We ran RPBE//rev-vdW-DF2 on the reaction Co(iPr-amd)2(g) + 4 SiH2Cl2(g) → CoSi2(s) + 2 SiHCl3(g) + 4 CH3CCH(g) + 2 CH3CN(g) + 8 H2(g) + N2(g) + 2 HCl(g) (iPr-amd: N,N'-diisopropylacetamidinate) (remark: this method missed its lab check, putting depositions too far uphill) and found that its electronic energy of reaction is 10.18 eV, its Gibbs free energy change at 200 °C for gaseous reactants and products each at 1 bar is -1.42 eV, its Gibbs free energy change at 300 °C for gaseous reactants and products each at 1 bar is -3.41 eV and its Gibbs free energy change at 400 °C for gaseous reactants and products each at 1 bar is -5.42 eV. When a Sc_{Hf}-Cu_{i} pair in monoclinic HfO2 (net spin 0 μB at charge +2 and 1 μB at charge +1) is calculated with DFT-HSE06 (remark: the host also self-traps holes; such energies were too low in their lab check), the vertical excitation energy from the VBM to the defect level, initial charge state +2 is 2.01 eV. We ran DFT-PBEsol on an α-PbO2-type TiO2 supercell (16 formula units) containing 1 Sb_Ti and 1 N_O substitutional defects (lowest arrangement found, stress-free) (remark: the same calculation in r2SCAN+rVV10 missed its lab check; these methods wrongly put other TiO2 phases below rutile; the α-PbO2-type cell's phonons weren't tested) and found that its total-energy difference (this phase minus rutile) is -23.3 meV per formula unit. When a threefold-coordinated Si atom (two Si neighbors, one O neighbor, one dangling bond) near the substrate interface in Si(001)/SiO2/HfO2 model 2 (0.5 Å into the Si from interface 1, the upper (001) face of Si against SiO2, total charge 0, reaction: Si• + HCl → Si-Cl + H) is calculated with DFT-r2SCAN (remark: one path at one site in one model; not checked against measurements), the forward energy barrier is 0.53 eV, the reverse activation energy is 0.41 eV and the energy difference between final and initial states, E_f − Ei is 0.12 eV. When CHCCHCHC* dissociation into CHCHC* and CHC* on Ir(100) is calculated with optB88-vdW//rev-vdW-DF2 (remark: the same calculation in rev-vdW-DF2 missed its lab check), the energy barrier for the surface reaction from the adsorbed initial state is 1.64 eV. We ran DFT-PBEsol on amorphous-phase Ru36Al24N40 (melt-quenched) (remark: some light atoms bonded to each other; its elements have begun to separate, so it may depend on the cell's size; a learned potential made the glass) and found that its minimum Al–Al pair distance r_min is 2.53 angstrom, its shortest Al–Ru distance is 2.34 angstrom, its shortest Al–N distance is 1.77 angstrom, its minimum Ru–Ru pair distance r_min is 2.25 angstrom, its shortest Ru–N distance is 1.83 angstrom and its minimum N–N pair distance r_min is 1.35 angstrom. We ran DFT (LDA) on Nd-doped tetragonal (P42/nmc) ZrO2 with Nd on 6.25% of cation sites and compensating vacancies on 1.56% of O sites (clamped to the polar phase's (111) plane at -2% biaxial strain, in its own lowest orientation, one quasi-random Zr30Nd2O63 cell) (remark: not checked against measurements) and found that its direction-averaged optical permittivity is 5.53. When an In atom (bonded to 5 O; 2.60 Å from the defect) at two interstitial H from a split H2 (charge 0; as one H on metal and a hydroxyl; the metals nearest to either H are Zn at 1.6 Å, Zn at 1.7 Å, In at 2.6 Å, Zn at 2.6 Å and In at 2.6 Å) in amorphous ternary oxide containing indium and zinc in a mole ratio of 2 to 1 is calculated with HSE06 on r2SCAN geometries (remark: such values missed their lab check, which had only other elements; a learned potential made the glass), the ¹¹⁵In NQCC (C_Q) is 401 MHz.